Calculated properties

Compound  Symmetry  Case  Functional  Remark  Result
Ca3MgMo4O16  C2  -  r2SCAN meta-GGA  -  calculated lowest direct bandgap 3.145 eV
MgCu2SiSSe3  Cm  -  SCAN+rVV10  -  CBM effective mass 0.18 m₀
ScMnGe  P4/nmm  -  r2SCAN+rVV10  doubtful: it includes the strain energy of another functional's geometry  relative energy vs. the P-62m polymorph 11.61 meV/atom
PtTaNbTe6  Cm  +3% biaxial strain parallel to (001)  optB86b-vdW  -  density of states within about 0.2 eV of the Fermi energy 0.299 states/eV per atom